Computed values

monoclinic HfO<sub>2</sub> (P2<sub>1</sub>/c, No. 14), Ba<sub>Hf</sub>-Sr<sub>Hf</sub> pair, charge -2, on the O site with 3 Hf at 2.04 to 2.14 Å, atom: Ba with 8 O at 2.35 to 3.29 Å, part of the defect | HSE06 ΔSCF on r²SCAN geometries (remark: such values missed their lab check, which had only other elements) | core-level Ba 3d binding-energy shift (relative to Ba on Hf's site at charge -2) 1.21 eV